{"compound": "single tungsten adatom on Al(111) whose surface layer is a quarter Sn", "method": "r²SCAN+rVV10", "remark": "the adatom is metastable, as it's lower once it enters or rearranges the surface; the adatom is partly embedded, or the surface buckles under it; the added element's arrangement is assumed", "shortest distance to an Al atom at the most stable adsorption site [Å]": 2.57, "adatom height at the lowest-energy site, relative to the outermost atom of the clean surface [Å]": 0.28, "unsigned Hirshfeld spin moment of the adatom in its ground-state adsorption site [μB]": 0.00}